Calculated properties

At the r2SCAN level, ZnSc3Ga3O10 [P2/m, monoclinic] shows a magnetic moment per atom of 0.00 μ_B/atom.
At the r2SCAN level, Pt8Cu4Pb [I4/mmm] shows a magnetic moment per atom of 0.00 μ_B/atom.
At the r²SCAN+U level, Cu5ZnGe5O14(CO4) [P1, triclinic] shows a magnetic moment per atom of 0.00 μ_B/atom.
At the r2SCAN level, MnNi3 [I4/mmm] (remark: the magnetic order is undecided) shows a magnetic moment per atom of 1.41 μ_B/atom. In the lab, MnNi3 (phase not stated) shows a saturation moment per atom of 1.02 μB.
At the r2SCAN level, NaSrCaSiO4F [Ima2, orthorhombic] shows a magnetic moment per atom of 0.00 μ_B/atom.
According to r2SCAN, W3Sb2O12 [P-3m1] has a magnetic moment per atom of 0.00 μ_B/atom.
At the r2SCAN level, Zr2PbN [P63/mmc] shows a magnetic moment per atom of 0.00 μ_B/atom.
At the r²SCAN+rVV10 level, Ni26Bi15S16 [Pm, monoclinic] (remark: the magnetic order is undecided) shows a magnetic moment per atom of 0.01 μ_B/atom.